First-principles data

Cs₂IBr [P4/mmm] | PET-OMAD-S (machine-learned potential) | mixing energy relative to CsBr and CsI in the Pm-3m structure 14.82 meV atom⁻¹